Calculated properties

clean (0001) surface of ruthenium, surface Ru atom (bonded to 9 Ru, and to 2 C of the adsorbate; 0.1 Å above the adsorbate-free surface's top heavy atom; one of 2 alike) beside intact adsorbed (benzene)(1,3-cyclohexadiene)ruthenium, coverage 0.99 per nm² by RPBE ΔSCF on r2SCAN+rVV10 geometries (remark: its lab check passed, but had no case like this; partly dissociated, with a bond stretched by over 18%) -> Ru 3d5/2 BE (vs. E$_F$, one-point calibration to experiment) 279.74 eV, E$_B$(Ru 3d5/2) − E$_B$(substrate Ru 3d5/2) -0.26 eV